Computed values

We ran DFT (PBEsol) on ZrIrRhNi in Pmmm and found that its Poisson's ratio (Hill) is 0.289, its speed of sound (longitudinal, polycrystalline) is 5.549 km/s, its aggregate shear-wave velocity V_S is 3.024 km/s and its Debye characteristic temperature from elastic data is 413.5 K.
When manganese sulfide (MnS) in Cmc2_1, orthorhombic is calculated with MN15-L, the net magnetic moment μ is 0.00 μ_B/atom.
We ran DFT-LDA on zinc aluminum titanium oxide (ZnAl2TiO6) in R3, rhombohedral and found that its reciprocal of the direction-averaged inverse hole effective mass is 1.562 m_0.
We ran DFT (PBEsol) on barium strontium arsenide (BaSr2As2) in P-3m1, trigonal and found that its formation energy from the elements is -1.10 eV atom⁻¹.